Simulation summary

Crystal  System  Theory  Remark  ⟨d⟩ of the stretching bonds [Å]
hydroxylated α-cristobalite SiO2(101) (single silanols, 4.9 OH/nm²)  band of the Si-O stretch of OH bonded to Si (one mode per cell) at the reacting site after the step O-H* + GaMe3 → O-GaMe2* + CH4, 1.6 nm² cell  PBEsol  the product may have lower forms  1.639